Task: estimate the r²SCAN result for a bromine dopant on an oxygen site in bixbyite indium oxide.
Answer: closest bromine–indium distance, charge state +1 2.46 Å and Br displacement from the ideal lattice site, charge state +1 0.38 Å